DFT results

Q: What does r2SCAN give for interstitial F at the coincidence interface of B20 CoSi(001) with Ta-terminated WC-type TaN(0001) (one solute atom per 1.54 nm², matched at 8:21 surface cells, rotated by 0°, TaN strained by -0.5% and -1.5%) (remark: not checked against measurements; an idealized interface, with no sites tried inside the TaN; may not be fully relaxed; the host has moments that may be an artifact; the interface was relaxed in a higher electronic state; the conductor would break within itself first)?
A: The ΔEFS of an interstitial solute, bulk CoSi site to TaN fracture surface (negative if bound) is -7.69 eV.

Task: estimate the r2SCAN result for nitrogen interstitial at the coincident-site interface joining B20 CoSi(001) to the Ti-terminated TiN(111) face (one solute atom per 1.15 nm², matched at 6:15 surface cells, rotated by 0°, TiN strained by 1.5% and -2.4%) (remark: not checked against measurements; an idealized interface, with no sites tried inside the TiN; the host has moments that may be an artifact; the interface was relaxed in a higher electronic state; the conductor would break within itself first).
Answer: free surface segregation energy, bulk CoSi interstitial site → CoSi fracture surface (negative when surface-bound) -3.16 eV

Q: What does r2SCAN give for interstitial H at the coincidence interface of B20 CoSi(001) with Ti(0001) (one solute atom per 1.15 nm², matched at 6:15 surface cells, rotated by 0°, Ti strained by 3.4% and -0.5%) (remark: not checked against measurements; an idealized interface, with no sites tried inside the Ti; the partner has distorted; the host has moments that may be an artifact; the interface was relaxed in a higher electronic state; the conductor would break within itself first)?
A: The free surface segregation energy, bulk CoSi interstitial site → CoSi fracture surface (negative when surface-bound) is -1.29 eV.

Q: What does r2SCAN give for interstitial O at the coincidence interface of B20 CoSi(001) with bcc Ta(110) (one solute atom per 1.15 nm², matched at 6:15 surface cells, rotated by 1°, Ta strained by 2.7% and -3.2%) (remark: not checked against measurements; an idealized interface, with no sites tried inside the Ta; may not be fully relaxed; the host has moments that may be an artifact; the interface was relaxed in a higher electronic state; the conductor would break within itself first)?
A: The free-surface segregation energy from an interstitial site in bulk CoSi (negative if bound) (solute on the Ta fracture surface) is -6.39 eV.